First-principles data

According to rVV10, VPt3Se4Te4 (space group P3m1) (spins alternating (10-10) planes) has a DOS within ~0.4 eV of E_F of 0.495 states/eV per atom, a largest atomic spin magnetic moment of 1.532 Bohr magnetons and an energy difference E − E_FM (reference initialized as FM) of 17.15 meV per V atom.
According to MACE-MPA-0 (machine-learned potential), ErAuAg (space group I4mm) has an incompressibility of 90 GPa.
According to HSE06, SrScAg2Ga2 (space group P-3m1) (+1.5% uniaxial strain along [0001]) has a mean atomic volume of 22.8 A^3/atom.
According to SevenNet-0 (machine-learned potential), MoPdS₄ (space group No. 14) has an incompressibility of 91 GPa.
According to EAM (force field), TiAg₂Al (space group No. 123) (remark: doubtful: it relaxed to a cell whose proportions differ from the given one's by over 8%; without LO-TO splitting) has a highest phonon wavenumber at q = 0 (without LO–TO splitting) of 243 cm^-1.
At the rev-vdW-DF2 level, arsenic pentaselenide (As₂Se₅) (space group No. 12) shows a mean atomic volume of 25.1 A^3/atom.
According to HSE06+D3(BJ), HfZrVS₆ (space group No. 8) (ferromagnetic) has a largest atomic spin magnetic moment of 1.111 Bohr magnetons.
According to HSE06, CsCl-type PdAl (fixed PdGa cell) has a theoretical band gap of 0.00 eV.